| Formula | Functional | Remark | Reaction energy (electronic) [eV] | Reaction free energy at 200 °C with each gas at 1 bar [eV] | Reaction free energy at 300 °C with each gas at 1 bar [eV] | Reaction free energy at 400 °C with each gas at 1 bar [eV] |
|---|---|---|---|---|---|---|
| the reaction 3/4 ZrSi2(s) + SiHCl3(g) → 5/2 Si(s) + 3/4 ZrCl4(g) + 1/2 H2(g) | RPBE//rev-vdW-DF2 | this method missed its lab check, putting depositions too far uphill | -0.57 | -0.73 | -0.76 | -0.80 |